Calculations on LaIrCoO6 [P312] with MACE-MPA-0 (machine-learned potential) yield a softest optical mode frequency at q = 0 (negative if unstable) of 83.63 cm-1.

With DFT-HSE06, we obtain for Au3 Co2 Fe2 Pd5 [Cm] (remark: doubtful: it includes the strain energy of another functional's geometry) an enthalpy of formation of -0.25 eV/atom.

With DFT-r2SCAN, we obtain for As4 Cd2 Ge1 Sn1 [Fmm2] an atomic volume of 26.9 Å³ per atom.

Calculations on Cd2Mg6S5Te3 [P3m1] with PET-MAD-S 1.6 (machine-learned potential) yield a bulk modulus B_0 of 48 GPa.

With MN12-SX, we obtain for Se1 Te1 [C2/m] (biaxially strained by +1% in the (001) plane) an average DOS within approximately ±0.2 eV of the Fermi level of 0.230 states/eV per atom and an average Fermi velocity of 8.756 10⁵ m/s.

Calculations on Ag4SeS [R-3m] with DFT-HSE06 (remark: doubtful: it includes the strain energy of another functional's geometry) yield an enthalpy of formation of -0.04 eV/atom.

With r²SCAN0, we obtain for Ag1 Br2 Cl1 Cs1 [I4/mmm] (remark: doubtful) a calculated VBM–CBM gap of 0.28 eV.

With MS-PBEl, we obtain for Pt2Mo-type VNi2 (applied [010]–[100] shear of +4.5%) an average DOS within approximately ±0.2 eV of the Fermi level of 0.826 states/eV per atom and an average Fermi velocity of 3.586 10⁵ m/s.